Computed values

crystal; symmetry; theory; result
Sc₄Ni₂IrCu; R3̄m; r²SCAN; ρλ along the worst axis 11.9 ×10⁻¹⁶ Ω m²
La₂MnZnC; P4/mmm; r²SCAN; ρλ along the worst axis 37.0 ×10⁻¹⁶ Ω m²
MgAg₁₂In₆; R3̄; r²SCAN; ρλ along the worst axis 17.4 ×10⁻¹⁶ Ω m²
Sc₁₁Pd₄Ga₉; Cmmm; r²SCAN; "ρλ along the worst axis 52.5 ×10⁻¹⁶ Ω m²; current spin polarization -3 %"
SrNi₂Cu₃; Cmcm; r²SCAN; ρλ along the worst axis 25.8 ×10⁻¹⁶ Ω m²
La₅RuTe₄; I4/m; r2SCAN+rVV10; ρλ along the worst axis 97.2 ×10⁻¹⁶ Ω m²
IrZn₄Ga; C2/c; r²SCAN; ρλ along the worst axis 41.7 ×10⁻¹⁶ Ω m²
Ba2AgIn; P4/mmm; r²SCAN; ρλ along the worst axis 26.3 ×10⁻¹⁶ Ω m²